First-principles data

r2SCAN+rVV10 gives Si38.9O27.5N33.6 glass (remark: a learned potential made the glass) a density of 2.82 g/cm³.

r2SCAN+rVV10 predicts that amorphous Nb59Ti18Ba13Si10 oxide (remark: a learned potential made the glass) has a density of 4.312 g/cm³, a Young's modulus of 72.867 GPa, a mean coordination of the cations of 5.733, a mean bond length of 2.086 Å and a formation energy of -3.014 eV/atom.

r2SCAN gives molybdenum-copper-aluminum glass (61 at.% Mo, 23 at.% Cu and 16 at.% Al) (remark: a learned potential made the glass; some cells are partly ordered) a density of 8.65 g/cm³.

r2SCAN+rVV10 predicts that Si30.8Ca3.8O65.4 glass (remark: a learned potential made the glass) has a density of 2.38 g/cm³.

r2SCAN+rVV10 predicts that arsenic-selenium-sulfur glass (7 at.% As, 24 at.% Se and 69 at.% S) (remark: a learned potential made the glass) has a density of 2.715 g/cm³, a Young's modulus of 10.426 GPa, a mean coordination of 2.060, a mean bond length of 2.172 Å and a formation energy of 0.080 eV/atom.

r2SCAN+rVV10 gives amorphous In47Si30Sn23 oxide (remark: a learned potential made the glass) a density of 5.458 g/cm³, a Young's modulus of 96.743 GPa, a mean coordination of the cations of 5.148, a mean bond length of 2.004 Å and a formation energy of -2.150 eV/atom.

r2SCAN+rVV10 predicts that germanium-tellurium-selenium-sulfur glass (14 at.% Ge, 16 at.% Te, 23 at.% Se and 47 at.% S) (remark: a learned potential made the glass) has a density of 3.63 g/cm³.

r2SCAN gives amorphous Fe81B14Co5 (remark: a learned potential made the glass) a density of 7.471 g/cm³, a mean coordination of 12.344, a mean bond length of 2.508 Å and a formation energy of 0.067 eV/atom.

r2SCAN+rVV10 predicts that Al21Si12.7Y3.7O62.5 glass (remark: a learned potential made the glass) has a density of 3.10 g/cm³.

r2SCAN+rVV10 gives amorphous Ge35S35Te30 (remark: a learned potential made the glass) a density of 4.186 g/cm³, a Young's modulus of 20.880 GPa, a mean coordination of 2.710, a mean bond length of 2.440 Å and a formation energy of -0.113 eV/atom.

r2SCAN+rVV10 gives germanium-selenium-sulfur glass (28 at.% Ge, 49 at.% Se and 23 at.% S) (remark: a learned potential made the glass) a density of 3.64 g/cm³.

r2SCAN+rVV10 predicts that amorphous Ge40Te60 (remark: a learned potential made the glass) has a density of 5.505 g/cm³, a Young's modulus of 25.065 GPa, a mean coordination of 2.837, a mean bond length of 2.710 Å and a formation energy of 0.059 eV/atom.